HSEsol+SOC gives a (101) slab of Sr2Sb2Te (about 12 Å thick, orientation given in the ordered crystal's axes, with bismuth in place of the outermost antimony) a calculated energy gap of 0.37 eV.

DFT-r2SCAN predicts that the orthorhombic SrIn5(100) surface (Cmmm) (film 4.7 angstroms in thickness) (remark: doubtful) has an electronic DOS in a window of about ±0.2 eV centered on the Fermi energy of 0.572 states/eV per atom.

DFT-PBEsol gives the tetragonal Sc4CNO2(100) surface (I4/mmm) (film 11.2 angstroms in thickness) a surface energy of 1.21 J/m².

optB86b-vdW predicts that a (001) slab of TiNiCu2 (thickness ≈ 10 Å, indexed as {001} in the underlying tetragonal cell, Ag substituted for the outermost Cu) has a work function of 4.43 eV.

DFT-HSE06 predicts that the tetragonal YPdAuAg(100) surface (I-4m2) (film 6.2 angstroms in thickness) has a calculated energy gap of 0.00 eV.

DFT-PBEsol predicts that tetragonal Lu2Au2Sn (P4_2/mnm) has a bulk elastic modulus of 100 GPa.

SevenNet-0+D3(BJ) (machine-learned potential) predicts that the orthorhombic perovskite LaYO3(001) surface (film 5.8 angstroms in thickness) has a surface energy of 1.31 J/m².

DFT-HSE06 gives the orthorhombic Rb2PbO3(110) surface (Pnma) (film 7.9 angstroms in thickness) an ionization potential of 5.16 eV.

DFT-PBEsol predicts that a (10-10) slab of YAgSn (~8 Å thick, outermost Ag replaced by Au) has a work function of 4.70 eV.

In experiments on Cs2HfBr6 (Fm-3m), the formation enthalpy is -1793 kJ/mol, or -2.065 eV/atom (298 K). DFT (LDA) gives vacancy-ordered double perovskite Cs2HfBr6 (Fm-3m) (remark: doubtful: it includes the strain energy of another functional's geometry) a formation energy of -1.97 eV atom⁻¹.

DFT-HSE06 predicts that the cubic MoAl(110) surface (Fd-3m) (film 8.7 angstroms in thickness) (remark: doubtful: it includes the strain energy of another functional's geometry) has a surface energy of 2.28 J/m².

AM05 predicts that silver at the zinc position in beta-ZnMoO4 (substituted fraction x = 1/4) (remark: doubtful: the moment doesn't fit the electron count, so bands are partly filled on this k-mesh) has a net spin magnetisation per cell of 0.718 μB and a largest local spin magnetic moment μ_spin of 0.292 μB.